DFT results

Calculations on gaseous SbO2Br (name: bromodioxoantimony) with ωB97M-V//ωB97X-D3(BJ) yield an O 2p character of the added electron's orbital in the geometry-optimised anion of 61 %, a Sb 5s character of the added electron's orbital in the geometry-optimised anion of 14 %, a Sb 5p character of the added electron's orbital in the geometry-optimised anion of 11 %, a Br 4p character of the added electron's orbital in the geometry-optimised anion of 10 %, an added-electron orbital character not attributable to occupied free-atom shells (geometry-optimized anion) of 4 % and a r_rms (added-electron orbital, anion at its optimized geometry) of 1.9 angstrom.
Calculations on the Sb_{Si}-C_{i} complex in diamond cubic silicon (charge -1, Cs symmetry, local vibrational mode: the highest of 3) with PBEsol at r2SCAN's lattice yield a harmonic wavenumber for a supercell of 64 lattice sites with single-k-point sampling of 1023 cm⁻¹.
Calculations on an O atom (bonded to 1 Al at 1.86 Å and 2 Hf at 2.07 to 2.09 Å; bonded to the added Al; 1.9 Å into the amorphous HfO2 from the electrode's outer plane) at Al on Ti's site (in the electrode's outer plane against the amorphous HfO2) in a stack of TiN(001)/a-HfO2/a-SiO2/TiN(001) with 1.7 nm⁻² of excess O with LAK ΔSCF on r2SCAN geometries (remark: atoms' shifts narrowly missed their lab check; one small model of the interface) yield a XPS binding-energy shift of O 1s from the same atom's defect-free value of 0.29 eV.
Calculations on a Ga atom (bonded to 4 O; 3.82 Å from the defect) at an O vacancy (charge 0; the missing O was bonded to 2 In and 2 Zn; nearest metals In at 1.8 Å, In at 2.2 Å, Zn at 2.4 Å, Zn at 3.0 Å and Zn at 3.4 Å) in amorphous InGaZnO_x (In/Ga/Zn molar ratio 1/1/4) with LAK on r2SCAN geometries (remark: such values missed their lab check; a learned potential made the glass; it may ionize in a larger cell) yield a C_Q(⁷¹Ga) of -10.4 MHz.